rev-vdW-DF2 run on bare Co(0001), ordered monolayer of the carboxylic acid C9H18O2 (R-COOH → RCOO* + ½ H2, R = octyl), 3.81 molecules per nm², 1 per cell (remark: this kind of calculation missed its lab check; such tilts were far too large) finished: chain tilt angle from the surface normal = 48 degrees
CCSD(T)//PBE0-D3(BJ) run on gas-phase reaction Al(hfac)I2 → AlI2 + hfac, hfac: hexafluoroacetylacetonate (remark: not checked against measurements) finished: 298 K enthalpy of reaction = 552.1 kJ/mol
ωB97M-V//ωB97X-D3(BJ) run on gaseous IrS⁻, triplet, anion of: iridium monosulfide (remark: the singlet is spin-contaminated, so the true gap is probably about twice this) finished: singlet–triplet electronic energy gap (E_S − E_T) = 0.27 eV
HISS run on Si, chlorine interstitial defect (Cl_i), total magnetic moment 0 μB for q = +1 and 1 μB for q = 0 (remark: depends on the cell's size; such values missed their lab check) finished: emission bandwidth at 0 K for hole capture by a center of charge 0 = 0.07 eV
ωB97X-D3(BJ) run on transition structure for formation of BBr2Cl and SiH2BrCl via gas-phase ligand exchange of BBr3 with SiH2Cl2, reaction path with 2S+1 = 1 finished: Si···Br separation in the nascent bond = 2.56 Å, Mayer bond order (MBO) of the Si–Br bond being formed = 0.60
ωB97M-V//ωB97X-D3(BJ) run on loss of neutral SiH3 on electron ionization of gas-phase B(SiH3) to leave B⁺ and 2 free electrons (remark: not checked against measurements; a structure keeps a stray imaginary mode) finished: thermochemical threshold at 0 K = 10.83 eV
r²SCAN-D4//ωB97X-D3(BJ) run on gas-phase ion-pair formation e⁻ + TaCl4(OMe) → TaCl4⁻ + OCH3⁺ (rearranged) + e⁻ (remark: not checked against measurements; a ground state's spin is unsure) finished: thermochemical threshold at 0 K = 9.76 eV
scalar-relativistic r²SCAN run on two-atom system of uncharged F and Te in free space, lowest-energy electronic state found finished: HOMO eigenvalue at an interatomic distance of 1.8 Å = -5.42 eV
scalar-relativistic r²SCAN run on an isolated pair of neutral Co and Cd atoms, lowest electronic state found, relative to the separate atoms (remark: not checked against measurements; r2SCAN's free Co atom has a configuration that isn't the lowest in CCSD(T)) finished: interatomic potential energy U(r) at r = 1.6 Å = 10.53 eV, interatomic potential energy U(r) at r = 1.8 Å = 3.789 eV, interatomic potential energy U(r) at r = 2 Å = 0.895 eV, interatomic potential energy U(r) at r = 2.2 Å = -0.275 eV, interatomic potential energy U(r) at r = 2.4 Å = -0.661 eV
HSE06 on r²SCAN geometries run on amorphous InGaZnO4 (cooled at 270 K/ps), In atom (with a share of the trapped electrons; neighbours O at 2.09, 2.13 and 2.36 Å; nearest metal In at 2.74 Å; 2.5 Å from the defect) at an O vacancy holding one H (charge -1; as H on metal; the missing O was bonded to 2 In and 2 Zn; nearest metals Zn at 1.9 Å, In at 2.0 Å, In at 2.5 Å, Zn at 2.8 Å and In at 3.5 Å) (remark: such values missed their lab check, which had only other elements; a learned potential made the glass; metals trap two of the electrons, and in HSE06 such forms are almost never as stable as charge +1; includes a lasting rearrangement of the glass) finished: ¹¹⁵In C_Q = -428 MHz, η_Q = 0.82
r2SCAN meta-GGA run on B interstitial at the coincidence-site-lattice interface between RuAl(110) and Ta-terminated TaN(0001) with the WC structure, energetically preferred interstitial site, solute coverage of one atom per 1.51 nm², surface unit cells matched 6:10, relative rotation 24.7°, 1.6% and -0.5% strain on TaN (remark: not checked against measurements; an idealized interface, with no sites tried inside the TaN) finished: segregation energy from the RuAl lattice interior, interstitial reference site (negative = stable segregation) = -0.79 eV
DD-r²SCAN run on GaP, ruthenium-for-gallium substitution (Ru_Ga), total magnetic moment 1 μB for q = 0 and 2 μB for q = -1 (remark: the spin is unsure) finished: generalized coordinate change ΔQ, charge states 0/-1 = 2.03 amu^½ Å, max. atomic displacement, 0/-1 = 0.11 Å
RPBE-D3//r²SCAN+rVV10 run on EtSH adsorbed on Si0.5Ge0.5(100), with OH on each dimer's Si and H on its Ge, on alternate sides of the row, non-dissociative adsorption, θ = 0.82 nm⁻² (remark: not checked against measurements; one random arrangement of the alloy) finished: binding energy to the surface (negative if bound) = -0.53 eV
r2SCAN meta-GGA run on monoclinic B4C (Cm), arsenic interstitial defect (As_i) (remark: the guest may have taken a host atom's site) finished: arsenic Bader net charge at a total defect charge of +3 = -0.19 e, arsenic Bader net charge at a total defect charge of +2 = -0.53 e, arsenic Bader net charge at a total defect charge of +1 = -0.66 e
ωB97M-V//ωB97X-D3(BJ) run on the gas-phase dissociative electron attachment e⁻ + NbF4(NHMe) → NbF4 + NHMe⁻ (remark: not checked against measurements) finished: thermochemical threshold at 0 K = 2.85 eV
r2SCAN meta-GGA run on GaN, lead-for-gallium substitution (Pb_Ga), most favourable atomic arrangement for each defect charge (remark: not checked against measurements) finished: relaxation volume for q = +1, E_F at the VBM = 10.7 Å3, relaxation volume in charge state +1 with the Fermi level at the conduction band minimum = 16.4 Å3, strain derivative of the defect formation energy, dE_f/dε, for biaxial tension in the (001) plane, q = +1, E_F at the VBM = -232 meV/%, strain derivative of the defect formation energy under uniaxial tension along [100], charge state +1, Fermi level at the VBM = -78 meV/%
transition-state theory on HSE06-D3(BJ)//r²SCAN+rVV10 run on a-MoO3 with 4.1 OH/nm² (Mo native oxide model), reaction Hf(NMe2)4 → Hf(NMe2)3* + NMe2* (Hf(NMe2)4 = tetrakis(dimethylamido)hafnium) at a full inhibitor layer of (dimethylamino)trimethylsilane (bound by SiMe3(NMe2) + H* → SiC3H9* + C2H7N; 2.7 per nm²), less one molecule per cell,, 1.46 nm² supercell, gas pressure 10 Pa (remark: not checked against measurements; from a constrained structure, not a true saddle; one patch of a glass that a learned potential made; with estimated vibrations) finished: log k (base 10, k in s⁻¹) for the surface reaction from the adsorbed state at 250 °C = -4.9
r²SCAN+rVV10 run on hydroxylated m-HfO2(-111) (2.3 terminal OH and 2.3 μ-OH per nm²), band of the symmetric C-H stretch of CH2 bonded to C and S (one mode per cell) at the reacting site after the step OH* + EtSH → SEt* + H2O, cell area 1.3 nm² (remark: the product may have lower forms) finished: average bond length for the stretching mode = 1.093 Å, bond-parallel Cartesian force constant k_∥ between the two bonded atoms = 30.1 eV/Å²
DFT (PBEsol) run on cubic ZrN (Fm-3m), fully relaxed (111)[11-2] shear deformation (remark: past the first instability in r2SCAN) finished: shear component of the Cauchy stress at an imposed shear strain of 49% = 43.3 GPa
optB88-vdW//rev-vdW-DF2 run on adsorbed O3 on Ir(111) with preadsorbed O at 9.7 atoms/nm², surface cell area 1.03 nm² (remark: the same calculation in rev-vdW-DF2 missed its lab check on clean surfaces; the layer rearranges into a higher form than its reference, and a lower one may exist; it may split as it lands; an adsorbed state may be short-lived; the search may have missed a lower arrangement of the layer) finished: ΔΔE_ads vs. clean surface (positive = weaker binding) = 1.10 eV
DFT (PBEsol) run on Ti-doped monoclinic HfO2 (P21/c) with 12.5% of cation sites substituted, epitaxial constraint: polar phase (111), biaxial strain 0%, orientation of lowest energy for this phase, 1 SQS, Hf28Ti4O64 (remark: not checked against measurements) finished: orientationally averaged static dielectric constant, clamped cell = 29.5, static permittivity normal to the film at fixed strain, with its long axis at about 55° to the film's normal, its twofold axis at about 55° to the film's normal and the normal within its acute angle = 26.2, mean electronic dielectric constant = 5.20, lowest eigenvalue of the clamped static dielectric tensor = 17.8, intermediate principal clamped static permittivity ε^S = 28.8, highest principal static relative permittivity at constant strain = 41.9
PBE0-D3(BJ)//ωB97X-D3(BJ) run on Al(CH3)3 + HCl → Al(CH3)2Cl + CH4 (gas-phase protonolysis) (remark: the same calculation in ωB97M-V missed its lab check on activation energies) finished: ΔH‡ (298 K, singlet path, vs. separated reactants) = -17.0 kJ/mol
harmonic transition-state theory on rev-vdW-DF2 run on reaction of adsorbed RhCl(CO)2 with adsorbed Al to form adsorbed Rh(CO)2 and adsorbed AlCl on Al/Rh-terminated RhAl(110) (remark: this method missed its lab check on barriers; close to its periodic image, so may depend on the cell's size) finished: lg(k_f/s⁻¹) at 200 °C, site-normalised, unit coverages = 10.3, lg(k_f/s⁻¹) at 300 °C, site-normalised, unit coverages = 10.9, lg(k_f/s⁻¹) at 400 °C, site-normalised, unit coverages = 11.3, log10(k_rev/s⁻¹) at 300 °C, per site at unit coverages = -3.1
HSE06 on r²SCAN+rVV10 geometries run on hexagonal AlN (layered, sheets fixed flat) with an average Sc cation-site occupancy of 25% and the dopants in successively filled adjacent layers perpendicular to c, Al36Sc12N48 periodic cell, no epitaxial constraint, relaxed lattice (remark: not checked against measurements) finished: VBM position with the wurtzite VBM as zero, anion-aligned = 0.97 eV, ΔE_c relative to wurtzite (anion-aligned) = 0.61 eV